gamma-Au5Zn8, (310) slab / DFT-r2SCAN / surface formation energy: 0.9 J/m^2
Sc3CuSi2 in Pnma, No. 62, (001) slab / DFT-r2SCAN / surface formation energy: 1.5 J/m^2
La2ZnO4 in P42/ncm, (101) surface / DFT-r2SCAN / surface formation energy: 1.1 J/m^2
Al11O15N in P1, (001) surface / r²SCAN+rVV10 / surface formation energy: 1.8 J/m^2
HfZr4TiSi4 in P4/m, No. 83, (310) slab / DFT-r2SCAN / surface formation energy: 2.2 J/m^2
YCu2Sb2 in Cmcm, (151) surface / DFT-r2SCAN / surface formation energy: 0.8 J/m^2
HfAl2Ge in I4/mmm, No. 139, (112) slab / r²SCAN+rVV10 / surface formation energy: 1.3 J/m^2
Ni15ZnGe4 in P4/mmm, No. 123, (101) slab / DFT-r2SCAN / surface formation energy: 2.3 J/m^2